crystal & space group & case & method & remark & result \\
\hline
Y5Ru2 & C2/c, No. 15 & - & r2SCAN & - & phonon energy below which half of the resistivity at 77 K lies 10 meV \\
K4Na2TeO6 & P21/c, No. 14 & - & r2SCAN & without LO-TO splitting & highest zone-center phonon 622 cm⁻¹ \\
LaAgSnTe3 & P21/m, No. 11 & electron carriers & HSE06 + SOC & - & Seebeck coefficient at 300 K (doping 1e+18 per cm³) -480 μV/K; Seebeck coefficient at 300 K (doping 1e+19 per cm³) -290 μV/K; Seebeck coefficient at 300 K (doping 1e+20 per cm³) -148 μV/K; Seebeck coefficient at 300 K (doping 1e+21 per cm³) -38 μV/K \\
Ba2ZnO3 & C2/c & - & r2SCAN & - & highest mode slope 9.3 cm-1/GPa; highest mode Gruneisen parameter 1.25; least Gruneisen parameter of modes from 50 cm-1 0.72; bulk modulus 81 GPa \\
ScTaO4 & P21/c, No. 14 & at a temperature of 600 K & r2SCAN & - & frequency below which heat is carried in 100 nm grains (50%) 100 cm-1; frequency below which heat is carried in 100 nm grains (90%) 286 cm-1 \\
CaNi3(P2O7)2 & P21/c, No. 14 & - & r2SCAN+U & - & magnetic moment 0.0 μB per atom \\
CdSO4 & Cmcm, No. 63 & - & r2SCAN & - & rms displacement at 298 K (O, a) 0.122 Å; rms displacement at 298 K (O, b) 0.127 Å; rms displacement at 298 K (O, c) 0.115 Å \\
LaYZn2As2O2 & P4mm, No. 99 & - & r2SCAN & - & mean on site force constant (La) 183 N/m; mean on site force constant (Y) 167 N/m; mean on site force constant (Zn) 78 N/m; mean on site force constant (As) 114 N/m; mean on site force constant (O) 152 N/m \\
ZnCo3O7 & R-3, No. 148 & - & r2SCAN+U & - & rms displacement along one axis at 0 K (Zn) 0.041 Å; rms displacement along one axis at 0 K (Co) 0.034 Å; rms displacement along one axis at 0 K (O) 0.051 Å \\
Ba2Cu3O5 & Immm, No. 71 & - & r2SCAN & - & rms displacement along one axis at 298 K (Ba) 0.085 Å; rms displacement along one axis at 298 K (Cu) 0.083 Å; rms displacement along one axis at 298 K (O) 0.098 Å \\
AgAuP3 & C2/m, No. 12 & - & HSE06 + SOC & - & undoped Seebeck coefficient (third, 300 K) 503 μV/K; undoped Seebeck coefficient (third, 600 K) 172 μV/K; undoped Seebeck coefficient (third, 900 K) 41 μV/K \\
Gd2Mo2O7 & I41/a & - & r2SCAN+U & - & mean phonon frequency (Gd) 118 cm-1; mean phonon frequency (Mo) 241 cm-1; mean phonon frequency (O) 417 cm-1 \\
cubic Hf3N4 & I-43d, No. 220 & p-type transport & HSE06 + SOC & - & Seebeck coefficient at 600 K (doping 1e+18 per cm³) 600 μV/K; Seebeck coefficient at 600 K (doping 1e+19 per cm³) 403 μV/K; Seebeck coefficient at 600 K (doping 1e+20 per cm³) 214 μV/K; Seebeck coefficient at 600 K (doping 1e+21 per cm³) 82 μV/K \\
YWN3 & R3c, No. 161 & - & r2SCAN & - & highest phonon frequency 984 cm-1; mean phonon frequency 375 cm-1; Debye temperature of the mean phonon frequency 720 K; widest phonon gap 115 cm-1; zero point energy 69.8 meV/atom; isochoric specific heat at 298 K 0.296 J/(g K) \\
YN & P63/mmc, No. 194 & at a temperature of 300 K & r2SCAN & - & lattice thermal conductivity 46 W/(m K); isotopically pure lattice thermal conductivity 46 W/(m K); lattice thermal conductivity in 100 nm grains 21 W/(m K); lattice thermal diffusivity 23 mm²/s; isochoric heat capacity 1.97 MJ/(m³ K); heat capacity weighted anharmonic linewidth percent of frequency 1.4 \\
Sc3AsSe2 & Immm & - & r2SCAN & - & highest phonon frequency 265 cm-1; mean phonon frequency 170 cm-1; Debye temperature of the mean phonon frequency 327 K; widest phonon gap 0 cm-1; zero point energy 31.7 meV/atom; isochoric specific heat at 298 K 0.383 J/(g K) \\